Calculated properties

| Compound | Space group | Case | Method | Remark | Result |
|---|---|---|---|---|---|
| Sr5Sn2P6 | Pbam | Na on Sr's site | r2SCAN, against HSE06's band edges | - | defect's donor level, below the conduction-band bottom 0.74 eV; defect's deepest level, from the nearer band edge 0.27 eV; dopant acceptor level above the valence-band top 0.27 eV |
| monoclinic ordered In0.25Ga0.75N | Cm | Mn_Ga defect | r2SCAN, against HSE06's band edges | - | defect's donor level, below the conduction-band bottom 1.24 eV; depth of Mn's deepest level 0.94 eV; defect's acceptor level, above the valence-band top 1.74 eV |
| sillenite-type Bi12GeO20 | - | Li_i defect | r2SCAN, against HSE06's band edges | - | defect's donor level, below the conduction-band bottom 0.16 eV; defect's deepest level, from the nearer band edge 0.16 eV |
| tetragonal ZnCN2 | I-42d | Ni_i defect | r2SCAN, against HSE06's band edges | - | defect's donor level, below the conduction-band bottom 2.68 eV; defect's acceptor level, above the valence-band top 3.72 eV; defect's deepest level, from the nearer band edge 2.21 eV |
| Ta9VO25 | I-4 | Mo on Ta's site | r2SCAN, against HSE06's band edges | - | defect's donor level, below the conduction-band bottom 1.30 eV; defect's acceptor level, above the valence-band top 3.87 eV; defect's deepest level, from the nearer band edge 1.30 eV |
| triclinic Sn3In4O12 | P-1 | Cu_In defect | r2SCAN, against HSE06's band edges | - | defect's donor level, below the conduction-band bottom 1.67 eV; defect's acceptor level, above the valence-band top 1.92 eV; defect's deepest level, from the nearer band edge 1.09 eV |
| orthorhombic Sc2S3 | Fddd | Pd_Sc defect | r2SCAN, against HSE06's band edges | - | defect's donor level, below the conduction-band bottom 1.10 eV; defect's acceptor level, above the valence-band top 1.40 eV; defect's deepest level, from the nearer band edge 0.89 eV |
| SrSiO3 | Pm-3m | N on O's site | r2SCAN, against HSE06's band edges | - | defect's donor level, below the conduction-band bottom 3.39 eV; depth of N's deepest level 2.14 eV; defect's acceptor level, above the valence-band top 2.14 eV |
| triclinic MoBi14O24 | P1 | H_i defect | r2SCAN, against HSE06's band edges | - | defect's donor level, below the conduction-band bottom 0.97 eV; defect's acceptor level, above the valence-band top 2.83 eV; defect's deepest level, from the nearer band edge 0.97 eV; formation energy of interstitial H⁺ at the valence-band top, from H2 gas -1.82 eV |
| tetragonal CeNBr | P4/nmm | Ni_i defect | r2SCAN, against HSE06's band edges | relaxed again to a c axis 13% longer than its try's | defect's donor level, below the conduction-band bottom 0.36 eV; defect's deepest level, from the nearer band edge 1.02 eV |
| Aurivillius-phase Ta2Bi2SrO9 | Cmc2_1 | Ca_Bi defect | r2SCAN, against HSE06's band edges | - | defect's donor level, below the conduction-band bottom 2.93 eV; defect's acceptor level, above the valence-band top 0.82 eV; defect's deepest level, from the nearer band edge 0.82 eV |
| tetragonal In2ZnGeN4 | I-42m | Ge_In defect | a hydrogen-like model (on r2SCAN's band mass) | a hydrogen-like estimate | defect's donor level, below the conduction-band bottom 0.01 eV; defect's deepest level, from the nearer band edge 0.01 eV |
| In2Te5(I) | - | Te_i defect | r2SCAN+rVV10, against HSE06's band edges | - | defect's donor level, below the conduction-band bottom 0.96 eV |
| β-GeS2 | P2_1/c | P_Ge defect | r2SCAN+rVV10, against HSE06's band edges | - | defect's donor level, below the conduction-band bottom 1.24 eV; defect's acceptor level, above the valence-band top 2.57 eV; defect's deepest level, from the nearer band edge 1.24 eV |
| tetragonal ordered Ba0.875Sr0.125TiO3 | I4mm | N_i defect | r2SCAN, against HSE06's band edges | - | defect's donor level, below the conduction-band bottom 1.39 eV; defect's acceptor level, above the valence-band top 2.25 eV; defect's deepest level, from the nearer band edge 1.39 eV |
| trigonal MgCa2O3 | P-3m1 | Sr_Ca defect | r2SCAN, against HSE06's band edges | - | defect's donor level, below the conduction-band bottom 5.22 eV; defect's deepest level, from the nearer band edge 0.51 eV |
| tetragonal Bi2Sr4O | I4mm | Ti_Sr defect | r2SCAN+rVV10, against HSE06's band edges | - | defect's donor level, below the conduction-band bottom 0.28 eV; defect's deepest level, from the nearer band edge 0.28 eV |
| trigonal Te | - | Cl_i defect | r2SCAN+rVV10, against HSE06's band edges | - | defect's donor level, below the conduction-band bottom 0.16 eV; defect's acceptor level, above the valence-band top 0.44 eV; defect's deepest level, from the nearer band edge 0.16 eV |
| Mg2SnGeN4 | Pmn21 | interstitial Na | a hydrogen-like model (on r2SCAN's band mass) | a hydrogen-like estimate | defect's donor level, below the conduction-band bottom 0.03 eV; defect's deepest level, from the nearer band edge 0.03 eV |
| α-PbO2-type SnO2 | - | F_i defect | r2SCAN, against HSE06's band edges | - | defect's donor level, below the conduction-band bottom 0.94 eV; defect's acceptor level, above the valence-band top 2.20 eV; defect's deepest level, from the nearer band edge 1.09 eV |
| rhombohedral ordered Ga0.25Al1.75O3 | R-3 | Cd_i defect | r2SCAN, against HSE06's band edges | - | defect's donor level, below the conduction-band bottom 2.09 eV; defect's acceptor level, above the valence-band top 6.32 eV; defect's deepest level, from the nearer band edge 2.23 eV |
| orthorhombic SnSCNF | Pnma | Cu_i defect | r2SCAN+rVV10, against HSE06's band edges | - | defect's donor level, below the conduction-band bottom 1.19 eV; defect's acceptor level, above the valence-band top 2.37 eV; defect's deepest level, from the nearer band edge 1.19 eV |
| Sc2Ti2O7 | C2/m | Pd on Sc's site | r2SCAN, against HSE06's band edges | - | defect's donor level, below the conduction-band bottom 3.19 eV; defect's acceptor level, above the valence-band top 2.70 eV; defect's deepest level, from the nearer band edge 2.70 eV |
| orthorhombic SnAl4O7 | Pmn2_1 | Tl_Sn defect | r2SCAN, against HSE06's band edges | - | defect's donor level, below the conduction-band bottom 4.47 eV; defect's acceptor level, above the valence-band top 0.95 eV; defect's deepest level, from the nearer band edge 0.95 eV |